Relaxed structures from a DFT study of Ge on B's site at the As core of the 30° Shockley partial in BAs (F-43m)

They can include metastable forms and reference structures, such as a clean host or a free molecule. Learned potentials proposed many of the starting structures, and made any amorphous part.

The defect in the dipole's cell (As288B287Ge, charge +1), relaxed in r2SCAN:
576
Lattice="18.0959 -16.6167 0.8433 17.1672 16.6167 -0.6945 0 0 13.5337" pbc="T T T"
As 10.562 7.961 -0.262
B 10.567 5.863 -0.226
B 12.536 8.64 -0.165
B 24.258 8.634 -0.213
B 14.586 3.107 -0.055
As 14.532 5.179 -0.111
As 20.399 5.176 -0.092
B 16.487 5.866 -0.09
B 22.337 5.873 -0.138
As 16.466 7.936 -0.103
As 22.318 7.933 -0.148
B 18.422 8.621 -0.1
As 12.548 10.724 -0.146
As 18.424 10.691 -0.077
B 14.525 11.399 -0.084
B 20.377 11.372 -0.096
As 18.511 2.414 -0.019
B 20.445 3.109 -0.046
As 20.4 13.44 -0.039
As 14.569 13.473 -0.016
B 16.543 14.163 0.009
As 16.665 -0.351 0.089
B 12.805 0.332 0.078
B 18.594 0.343 0.068
B 22.654 -2.403 0.225
As 10.912 -0.39 0.154
B 10.942 -2.475 0.255
As 24.711 -5.839 0.383
B 9.053 -5.309 0.4
As 9.057 -3.291 0.396
As 26.688 -3.011 0.423
As 7.09 -5.941 0.496
B 26.686 -5.122 0.474
B 5.173 -2.49 0.608
As 5.222 -0.393 0.749
B 28.709 -2.371 0.775
B 3.341 0.341 0.825
As 34.764 -0.36 0.975
B 32.851 0.354 1.02
As 3.54 2.426 1.008
B 5.55 3.119 1.139
As 28.852 -0.293 1.156
As 5.601 5.203 1.17
B 29.11 3.185 1.296
As 29.136 5.233 1.322
B 7.588 5.866 1.331
B 25.251 5.91 1.442
As 25.239 7.957 1.449
B 9.571 8.668 1.394
As 9.688 2.368 1.528
As 27.178 2.522 1.487
As 11.576 5.176 1.503
As 23.321 5.192 1.54
As 13.522 7.948 1.543
As 21.435 2.421 1.646
B 11.633 3.097 1.579
B 23.36 3.127 1.582
As 17.473 5.174 1.611
B 13.538 5.871 1.562
B 19.419 5.863 1.6
As 19.397 7.929 1.588
B 15.486 8.631 1.584
B 21.344 8.616 1.557
As 15.495 10.705 1.609
As 21.342 10.676 1.576
B 17.458 11.39 1.626
As 8.099 -0.566 1.749
B 21.532 0.351 1.729
As 15.581 2.413 1.664
B 17.524 3.105 1.661
As 17.496 13.463 1.688
B 19.454 14.156 1.677
As 13.752 -0.362 1.804
As 19.601 -0.346 1.762
As 25.396 -0.292 1.753
B 9.912 0.31 1.812
B 15.681 0.342 1.771
As 15.774 -14.172 1.86
B 17.723 -13.47 1.858
As 17.788 -11.398 1.909
B 19.753 -10.707 1.929
B 15.862 -7.943 1.946
As 15.849 -5.876 1.934
B 17.795 -5.181 1.923
As 11.916 -3.146 1.949
As 17.752 -3.111 1.874
B 13.84 -2.433 1.886
B 19.695 -2.417 1.871
B 13.91 -10.697 1.958
As 13.917 -8.636 1.976
As 19.773 -8.629 1.952
B 21.733 -7.925 2.007
As 21.732 -5.853 1.981
B 11.946 -5.213 1.989
B 23.699 -5.164 2.04
As 23.666 -3.086 1.967
B 25.62 -2.354 2.023
As 25.698 -8.65 2.146
B 10.023 -7.984 2.076
As 10.017 -5.937 2.083
B 8.07 -2.574 2.076
As 27.68 -5.848 2.21
B 6.119 -5.262 2.212
As 6.131 -3.211 2.25
B 27.165 0.571 2.174
B 29.666 -5.19 2.378
B 6.347 0.312 2.414
As 29.705 -3.11 2.452
B 31.708 -2.44 2.527
As 2.379 -0.366 2.502
B 0.462 0.348 2.549
As 31.899 -0.355 2.696
B 30.023 0.35 2.777
As 6.556 2.385 2.802
As 30.072 2.453 2.93
B 28.166 5.921 3.035
B 8.587 3.034 3.104
B 26.205 3.286 3.138
As 8.585 5.144 3.066
As 26.206 5.289 3.131
As 10.557 7.957 3.121
B 10.561 5.859 3.156
B 22.344 5.871 3.245
As 22.322 7.931 3.235
B 12.532 8.641 3.219
B 24.267 8.621 3.17
As 12.544 10.726 3.241
As 12.636 2.403 3.313
As 24.324 2.458 3.278
B 14.585 3.105 3.334
B 20.453 3.107 3.336
As 14.531 5.177 3.274
As 20.404 5.175 3.29
B 16.486 5.866 3.294
As 16.467 7.937 3.28
B 18.423 8.623 3.283
As 18.428 10.694 3.305
B 14.521 11.4 3.304
B 20.383 11.379 3.285
As 20.415 13.451 3.337
B 18.615 0.345 3.446
B 24.36 0.369 3.391
As 18.519 2.414 3.363
As 14.562 13.475 3.374
B 16.537 14.165 3.397
As 18.693 -14.177 3.525
B 20.671 -13.476 3.549
As 16.684 -0.35 3.467
As 22.476 -0.334 3.46
B 12.747 0.333 3.483
B 14.837 -13.463 3.578
As 14.874 -11.395 3.629
As 20.729 -11.402 3.617
B 16.824 -10.702 3.611
As 16.838 -8.632 3.634
B 18.791 -7.942 3.639
As 18.781 -5.87 3.625
B 14.868 -5.189 3.625
As 14.829 -3.121 3.579
As 20.692 -3.105 3.591
B 10.928 -2.462 3.642
B 16.763 -2.421 3.553
B 22.64 -2.403 3.612
As 10.817 -0.397 3.558
B 22.705 -10.714 3.686
As 11.004 -8.654 3.743
As 22.73 -8.629 3.705
B 12.943 -7.951 3.679
As 12.931 -5.891 3.669
B 20.733 -5.174 3.65
B 24.706 -7.944 3.801
As 24.712 -5.847 3.765
B 9.029 -5.245 3.787
As 9.018 -3.178 3.785
As 26.701 -3.028 3.8
As 7.09 -5.94 3.88
B 26.689 -5.133 3.854
B 5.204 -2.487 3.985
B 27.226 0.566 3.998
B 28.734 -2.39 4.137
As 5.339 -0.4 4.097
B 3.412 0.339 4.18
As 34.745 -0.357 4.38
As 28.982 -0.318 4.416
B 32.823 0.352 4.431
As 3.553 2.426 4.38
B 5.549 3.112 4.457
As 5.598 5.195 4.539
B 29.126 3.194 4.645
As 27.208 2.514 4.717
As 29.141 5.237 4.696
B 7.583 5.86 4.706
B 9.567 8.666 4.778
As 9.633 2.356 4.893
As 11.565 5.167 4.884
As 23.319 5.194 4.933
B 13.532 5.864 4.944
B 25.249 5.913 4.855
As 13.519 7.943 4.925
As 25.239 7.958 4.852
B 21.343 8.614 4.939
As 25.523 -0.278 5.013
As 15.589 2.413 5.043
As 21.431 2.422 5.039
B 11.606 3.085 4.954
B 17.529 3.105 5.042
B 23.354 3.129 4.974
As 17.475 5.175 4.993
B 19.42 5.863 4.981
As 19.397 7.928 4.97
B 15.485 8.627 4.967
As 15.496 10.702 4.99
As 21.339 10.673 4.959
B 17.46 11.388 5.007
B 15.693 0.342 5.141
B 21.513 0.351 5.138
As 17.5 13.461 5.065
B 19.461 14.155 5.053
As 15.777 -14.173 5.245
B 17.739 -13.472 5.233
As 13.771 -0.362 5.167
As 19.589 -0.345 5.165
B 9.802 0.298 5.246
As 17.79 -11.399 5.292
B 13.913 -10.693 5.337
B 19.754 -10.708 5.309
As 19.775 -8.631 5.334
B 15.862 -7.94 5.329
As 15.848 -5.874 5.318
B 17.793 -5.181 5.307
As 11.921 -3.148 5.324
As 17.75 -3.111 5.259
As 23.679 -3.076 5.344
B 13.844 -2.433 5.263
B 19.691 -2.414 5.258
As 13.918 -8.633 5.359
B 10.024 -7.986 5.448
B 21.74 -7.939 5.378
As 10.02 -5.94 5.445
As 21.738 -5.859 5.358
B 11.948 -5.214 5.367
B 23.705 -5.16 5.418
B 25.645 -2.342 5.386
As 25.696 -8.655 5.526
B 8.045 -2.573 5.54
As 27.675 -5.849 5.596
B 6.114 -5.269 5.598
As 6.117 -3.222 5.643
B 29.658 -5.185 5.767
As 29.692 -3.101 5.847
B 6.235 0.326 5.841
B 31.689 -2.433 5.918
As 8.04 -0.569 5.9
As 2.409 -0.367 5.858
B 0.492 0.348 5.913
As 31.8 -0.342 6.108
As 6.528 2.396 6.133
B 29.852 0.384 6.197
As 30.023 2.465 6.315
As 8.578 5.145 6.445
B 28.172 5.908 6.417
B 8.575 3.039 6.481
B 26.266 3.116 6.511
As 26.24 5.198 6.508
B 10.558 5.856 6.538
As 10.556 7.954 6.503
B 22.337 5.873 6.629
As 22.318 7.933 6.619
B 12.532 8.637 6.6
B 24.258 8.633 6.554
As 12.546 10.721 6.62
B 24.511 0.382 6.739
As 12.647 2.403 6.683
As 18.512 2.414 6.749
As 24.347 2.44 6.654
B 14.591 3.107 6.709
B 20.446 3.109 6.722
As 14.533 5.178 6.655
As 20.399 5.176 6.675
B 16.488 5.866 6.677
As 16.467 7.937 6.663
B 18.422 8.621 6.667
As 18.424 10.691 6.689
B 14.523 11.397 6.682
B 20.377 11.373 6.668
As 20.4 13.441 6.72
As 14.568 13.472 6.749
As 22.558 -0.334 6.82
B 12.806 0.332 6.843
B 18.594 0.344 6.835
B 16.543 14.163 6.772
As 18.702 -14.178 6.901
B 20.677 -13.479 6.924
B 16.757 -2.422 6.938
As 10.914 -0.391 6.915
As 16.666 -0.351 6.856
B 14.814 -13.469 6.957
As 14.866 -11.398 7.012
As 20.732 -11.404 6.997
B 16.82 -10.705 6.991
As 16.836 -8.633 7.015
B 18.791 -7.941 7.019
As 18.783 -5.868 7.006
B 14.864 -5.189 7.01
B 20.737 -5.172 7.026
As 14.823 -3.121 6.964
As 20.699 -3.1 6.969
B 10.943 -2.477 7.02
B 22.654 -2.403 6.99
B 22.707 -10.719 7.062
As 10.998 -8.653 7.127
As 22.731 -8.631 7.083
B 12.939 -7.954 7.063
As 12.925 -5.891 7.054
As 24.709 -5.847 7.147
B 24.705 -7.945 7.181
B 9.054 -5.313 7.163
B 26.683 -5.126 7.239
As 9.059 -3.297 7.154
As 26.687 -3.014 7.189
As 7.091 -5.942 7.263
B 5.175 -2.491 7.365
B 28.707 -2.373 7.542
As 5.223 -0.395 7.487
B 3.342 0.339 7.591
As 34.764 -0.36 7.733
B 32.85 0.353 7.782
As 3.537 2.423 7.766
B 5.543 3.116 7.801
As 28.851 -0.294 7.922
As 5.598 5.2 7.922
B 29.11 3.185 8.061
As 29.136 5.233 8.089
B 7.583 5.863 8.087
B 25.251 5.91 8.21
As 25.239 7.956 8.216
B 9.57 8.666 8.159
As 9.69 2.364 8.255
As 27.178 2.522 8.253
B 11.637 3.094 8.328
B 23.36 3.127 8.35
As 11.573 5.173 8.264
As 23.322 5.192 8.308
B 13.536 5.869 8.327
As 13.521 7.946 8.308
B 21.344 8.616 8.323
As 21.342 10.677 8.341
As 15.582 2.413 8.43
As 21.435 2.421 8.413
B 17.524 3.105 8.428
As 17.473 5.174 8.378
B 19.419 5.863 8.367
As 19.397 7.93 8.354
B 15.485 8.629 8.35
As 15.494 10.703 8.375
B 17.456 11.387 8.391
B 19.449 14.143 8.437
As 8.114 -0.598 8.492
As 19.601 -0.346 8.529
As 25.396 -0.292 8.52
B 15.681 0.342 8.538
B 21.532 0.351 8.496
As 17.492 13.459 8.452
As 15.774 -14.172 8.614
B 17.724 -13.469 8.596
As 17.752 -3.111 8.64
B 19.695 -2.417 8.637
As 13.753 -0.362 8.57
B 9.913 0.307 8.575
As 17.788 -11.398 8.671
B 13.91 -10.697 8.724
B 19.753 -10.706 8.687
As 13.917 -8.636 8.742
As 19.772 -8.629 8.714
B 15.862 -7.943 8.712
B 21.732 -7.926 8.747
As 15.849 -5.875 8.7
As 21.732 -5.853 8.736
B 17.794 -5.181 8.689
As 11.917 -3.147 8.715
As 23.666 -3.086 8.732
B 13.84 -2.433 8.653
B 10.023 -7.985 8.843
As 10.017 -5.938 8.849
B 11.946 -5.214 8.756
B 23.698 -5.164 8.802
B 8.078 -2.593 8.838
B 25.62 -2.354 8.789
As 25.696 -8.652 8.907
B 27.165 0.571 8.941
As 27.679 -5.849 8.976
B 6.118 -5.261 8.979
As 6.131 -3.208 9.013
B 29.666 -5.191 9.144
B 6.36 0.256 9.134
As 29.705 -3.111 9.218
B 31.709 -2.44 9.293
As 2.364 -0.387 9.253
B 0.453 0.343 9.31
As 6.672 2.299 9.342
As 31.9 -0.355 9.461
B 30.024 0.35 9.542
As 30.074 2.453 9.693
B 8.631 3.032 9.849
As 8.584 5.148 9.823
B 28.167 5.921 9.802
B 26.206 3.286 9.905
As 26.206 5.289 9.898
B 10.563 5.857 9.921
As 10.559 7.959 9.886
B 24.266 8.622 9.937
As 24.325 2.458 10.045
As 14.53 5.177 10.039
B 22.344 5.871 10.012
As 16.466 7.937 10.046
As 22.322 7.932 10.002
B 12.534 8.64 9.985
B 18.423 8.623 10.05
As 12.545 10.726 10.007
As 12.632 2.401 10.075
As 18.518 2.414 10.131
B 14.582 3.104 10.098
B 20.452 3.107 10.103
As 20.404 5.175 10.057
B 16.486 5.865 10.06
As 18.427 10.694 10.072
B 14.521 11.399 10.07
B 20.384 11.38 10.051
As 14.562 13.475 10.14
As 20.413 13.452 10.104
As 16.683 -0.35 10.235
As 22.476 -0.334 10.227
B 12.747 0.331 10.249
B 18.615 0.344 10.214
B 24.361 0.369 10.158
B 16.537 14.163 10.163
As 18.659 -14.177 10.27
B 14.84 -13.463 10.339
B 20.622 -13.471 10.277
As 14.829 -3.121 10.346
B 16.763 -2.421 10.32
As 10.816 -0.399 10.322
As 14.875 -11.395 10.395
As 20.72 -11.394 10.384
B 16.824 -10.703 10.375
B 22.69 -10.672 10.419
As 16.838 -8.633 10.399
B 12.943 -7.951 10.446
B 18.791 -7.941 10.403
As 12.931 -5.89 10.437
As 18.781 -5.869 10.391
B 14.868 -5.189 10.392
B 20.734 -5.177 10.412
As 20.692 -3.106 10.356
B 10.929 -2.464 10.409
B 22.64 -2.403 10.378
As 11.004 -8.653 10.511
As 22.72 -8.596 10.451
As 24.714 -5.841 10.529
B 24.709 -7.936 10.561
As 7.089 -5.939 10.647
B 9.03 -5.248 10.555
B 26.692 -5.129 10.619
As 9.021 -3.185 10.552
As 26.703 -3.025 10.566
B 5.205 -2.48 10.753
B 27.227 0.566 10.764
B 28.736 -2.388 10.903
As 5.338 -0.381 10.858
B 3.372 0.285 10.941
As 34.741 -0.359 11.146
As 3.326 2.349 11.138
As 28.984 -0.316 11.183
B 32.822 0.352 11.197
Ge 5.559 3.102 11.232
B 29.13 3.193 11.412
As 27.21 2.514 11.483
As 29.142 5.237 11.462
B 7.63 5.908 11.478
B 9.585 8.687 11.546
B 25.249 5.913 11.622
As 25.239 7.959 11.619
As 9.641 2.348 11.665
B 11.61 3.084 11.719
B 23.354 3.129 11.741
As 11.565 5.167 11.651
As 23.319 5.194 11.7
B 13.533 5.864 11.711
B 19.419 5.863 11.748
As 13.519 7.943 11.692
As 19.396 7.929 11.737
B 15.485 8.626 11.734
B 21.342 8.614 11.706
As 21.338 10.674 11.727
As 25.524 -0.277 11.779
As 15.585 2.413 11.811
As 21.431 2.422 11.805
B 17.526 3.105 11.809
As 17.474 5.174 11.76
As 15.496 10.7 11.758
B 17.459 11.385 11.774
As 17.496 13.457 11.835
B 19.456 14.141 11.826
As 13.77 -0.361 11.935
As 19.589 -0.347 11.932
B 15.692 0.342 11.908
B 21.513 0.35 11.905
As 15.772 -14.173 12.012
B 17.731 -13.472 12.001
As 17.75 -3.112 12.026
B 13.844 -2.433 12.031
B 19.692 -2.417 12.025
B 9.804 0.292 12.013
As 17.786 -11.399 12.059
B 13.914 -10.694 12.104
B 19.748 -10.702 12.077
As 13.919 -8.634 12.126
As 19.773 -8.626 12.101
B 15.863 -7.942 12.096
B 21.737 -7.931 12.144
As 15.849 -5.875 12.085
As 21.737 -5.853 12.125
B 11.948 -5.214 12.134
B 17.794 -5.182 12.074
As 11.92 -3.147 12.092
As 23.68 -3.075 12.111
As 23.704 -11.182 12.16
B 10.023 -7.985 12.217
As 10.019 -5.939 12.215
B 23.706 -5.158 12.185
B 25.646 -2.341 12.152
As 25.72 -8.617 12.294
B 8.047 -2.582 12.308
As 27.683 -5.835 12.363
B 6.112 -5.266 12.365
As 6.115 -3.217 12.414
B 29.664 -5.178 12.534
As 29.695 -3.096 12.614
As 2.397 -0.39 12.64
B 6.248 0.302 12.636
B 31.691 -2.431 12.686
As 8.049 -0.586 12.673
B 0.485 0.344 12.686
As 31.802 -0.34 12.877
B 29.853 0.385 12.965
As 6.664 2.319 13.137
As 30.025 2.466 13.084
As 8.591 5.154 13.227
B 28.173 5.908 13.184
B 8.648 3.04 13.295
B 26.267 3.116 13.277
As 26.241 5.198 13.275
As 24.347 2.441 13.42
B 24.511 0.382 13.506
As 12.639 2.403 13.457
As 22.558 -0.335 13.587
As 18.668 -14.178 13.69
B 14.817 -13.469 13.73
B 20.629 -13.477 13.724
As 14.823 -3.121 13.731
As 20.7 -3.101 13.738
B 16.757 -2.422 13.704
As 14.866 -11.398 13.78
As 20.724 -11.396 13.765
B 16.82 -10.706 13.762
As 16.837 -8.634 13.784
B 12.94 -7.954 13.83
B 18.792 -7.941 13.789
As 12.926 -5.891 13.821
As 18.783 -5.868 13.775
B 14.864 -5.189 13.777
B 20.738 -5.174 13.798
B 22.691 -10.673 13.868
As 10.998 -8.654 13.894
As 22.722 -8.597 13.87
B 24.71 -7.935 13.955
